Q: What does HSE06-D3(BJ)//r²SCAN+rVV10 give for the etch step (*O)SnF3 + HF(g) → *OH + SnF4(g) (HF breaking the last Sn-O back bond; once the site has reacted with 2 HF; Sn in place of the reacting Si atom; the site also has a dative bond to *OH) on α-cristobalite SiO2(101) at a single-silanol coverage of 4.9 groups/nm² (1.63 nm² surface cell) (remark: r2SCAN+rVV10 missed its lab check on barriers)?
A: The activation barrier relative to the adsorbed reactants is 0.98 eV, the relative TS energy (separated reactants = 0) is 0.34 eV, the reverse activation energy relative to the adsorbed products is 0.35 eV and the effective activation energy E_a,eff (largest rise from any state to any subsequent state, desorption included) is 1.68 eV.